{"formula": "Ni2Y5Te", "sg": "I4/mcm, No. 140", "xc": "r2SCAN", "nearest neighbours (Y–Ni) [Å]": 2.86, "nearest neighbours (Y–Te) [Å]": 3.29}
{"formula": "Bi2TiZr6", "sg": "P-62m, No. 189", "xc": "r2SCAN", "states at Fermi level with spin-orbit coupling [per eV per atom]": 0.54}
{"formula": "Al3Pt4Sr2Ge", "sg": "P-4m2, No. 115", "xc": "r2SCAN", "plasma frequency [eV]": 4.68, "rms Fermi velocity [×10⁵ m/s]": 6.09, "resistivity times mean free path [×10⁻¹⁶ Ω m²]": 14.5, "lowest plasma frequency [eV]": 2.99, "highest plasma frequency [eV]": 5.32, "resistivity times mean free path along best axis [×10⁻¹⁶ Ω m²]": 11.4}
{"formula": "Au7Sr3Ge4", "sg": "Imm2, No. 44", "xc": "r2SCAN", "mean Bader basin volume (Sr) [Å³]": 17.7, "mean Bader basin volume (Au) [Å³]": 23.8, "mean Bader basin volume (Ge) [Å³]": 19.5}
{"formula": "AlGa2Sr2", "sg": "C2/m, No. 12", "xc": "r2SCAN", "field gradient Vzz (Al) [×10²¹ V/m²]": 0.53, "field gradient's asymmetry (Al)": 0.79, "quadrupole coupling size (Al) [MHz]": 1.87, "highest NQR line (Al) [MHz]": 0.511}
{"formula": "ZnCsH3", "sg": "P21/c, No. 14", "xc": "r2SCAN", "energy above hull [meV/atom]": 0.0, "cohesive energy [eV/atom]": 2.08, "density [g/cm³]": 3.34}
{"formula": "Ca3Pt2In2", "sg": "Pbcm", "xc": "r2SCAN", "states at the Fermi level [per eV per atom]": 0.33}
{"formula": "Pt3CoCa2Ge4", "sg": "P-4m2, No. 115", "xc": "r2SCAN", "states at the Fermi level [per eV per atom]": 0.41}
{"formula": "Ga3IrY3Ge2", "sg": "P-62m, No. 189", "xc": "r2SCAN", "volume [Å³ per atom]": 19.6}
{"formula": "ZnPb2F6", "sg": "P42/ncm, No. 138", "xc": "r2SCAN", "volume [Å³ per atom]": 14.1}
{"formula": "RuZr5", "sg": "P4/mmm, No. 123", "xc": "r2SCAN", "reflectance (450 nm) [%]": 55, "reflectance (550 nm) [%]": 54, "reflectance (633 nm) [%]": 53, "reflectance (650 nm) [%]": 53}
{"formula": "Mn9Mo2Zr", "sg": "Cm, No. 8", "xc": "r2SCAN", "net moment [μB per atom]": 0.35}
{"formula": "C24H30Cd2N2O10", "sg": "P-1, No. 2", "xc": "r2SCAN+rVV10", "electron density of states mass [m_e]": 6.2, "effective density of conduction states at 300 K [per cm³]": 3.8e+20, "distance to the next conduction band [eV]": 0.00, "hole mass [m_e]": 13, "hole density of states mass [m_e]": 7.1, "effective density of valence states at 300 K [per cm³]": 4.7e+20}
{"formula": "Ba2OClF", "sg": "P3m1, No. 156", "xc": "r2SCAN+rVV10", "field gradient Vzz (O) [×10²¹ V/m²]": -1.20, "field gradient's asymmetry (O)": 0.00, "quadrupole coupling size (O) [MHz]": 0.745, "highest NQR line (O) [MHz]": 0.224, "field gradient Vzz (Cl) [×10²¹ V/m²]": 0.61, "field gradient's asymmetry (Cl)": 0.00}
{"formula": "Cu3SbP4O16", "sg": "Pm, No. 6", "xc": "r2SCAN", "net moment [μB per atom]": 0.00}
{"formula": "Al2IrNiCo2Mn2", "sg": "P-4m2, No. 115", "xc": "r2SCAN with spin–orbit coupling", "magnetic anisotropy constant [MJ/m³]": -2.93, "magnetic anisotropy energy [meV per magnetic atom]": -0.36, "spin magnetisation [T]": 1.08}
{"formula": "Al3AgSc2", "sg": "P-6m2, No. 187", "xc": "r2SCAN", "remark": "metallic, and in good metals electrons carry most of the heat", "bulk over shear modulus": 1.48, "longitudinal sound speed [km/s]": 6.39, "transverse sound speed [km/s]": 3.81, "mean sound speed [km/s]": 4.22, "Debye temperature [K]": 475, "minimum lattice thermal conductivity [W/(m K)]": 1.1}
{"formula": "VMgF6", "sg": "C2, No. 5", "xc": "r2SCAN+U", "electrons per atom (filled shells, V 3d)": 2.7, "band centre from the valence band top (filled shells, V 3d) [eV]": -4.21, "electrons per atom (filled shells, F 2p)": 5.6, "band centre from the valence band top (filled shells, F 2p) [eV]": -4.16}
{"formula": "Cs3Re2OF10", "sg": "I4/mmm", "xc": "r2SCAN", "computed band gap [eV]": 0.59}
{"formula": "NpTm3Cs3S8", "sg": "R-3m, No. 166", "xc": "r2SCAN+rVV10", "mean electron mass [electron masses]": 4.40}
{"formula": "CaGeSiO5", "sg": "C2/c", "xc": "r2SCAN", "computed band gap [eV]": 4.56}
{"formula": "CuSbS2 (copper antimony disulphide)", "sg": "Pnma, No. 62", "xc": "r2SCAN+rVV10", "remark": "elastically unstable", "elastic constant (C44) [GPa]": 24.1, "elastic constant (C55) [GPa]": 11.9, "elastic constant (C66) [GPa]": -4.4}
{"formula": "Fe2Ba2As4O11", "sg": "I4/mcm, No. 140", "xc": "r2SCAN+U", "shear modulus [GPa]": 34.7, "Young's modulus [GPa]": 88.4, "Poisson ratio": 0.27, "density [g/cm³]": 4.67, "hydrostatic bulk modulus [GPa]": 58.4, "universal anisotropy index": 1.3}
{"formula": "Bi2KCs2Cl9", "sg": "P321, No. 150", "xc": "r2SCAN+rVV10", "electron mass (in the ab plane) [m_e]": 0.83, "electron mass (along c) [m_e]": 1.1}